formula, space group, method, remark, energy of mixing from Ge2Sb2SeTe4 and Sn2Sb2SeTe4 in the Cm structure [meV/atom]
Ge1 Sb2 Se1 Sn1 Te4, "Cm, No. 8", HSE03, doubtful: it includes the strain energy of another functional's geometry, 11.48